According to GGA-PBEsol, PdMn₃Nb₂ in P6₃/mmc has an electronic density of states near the Fermi level (within about 0.4 eV) of 0.985 states/eV per atom.